Computed values

## tetragonal TaAlSr2O6 (P4/mmm, no. 123), -1% biaxial strain in the (001) plane
PBEsol results
atomic volume: 11.9 Å³ per atom

## tetragonal SnTiPbBaO6 (P4/nmm, no. 129)
PBEsol results
atomic volume: 13.2 Å³ per atom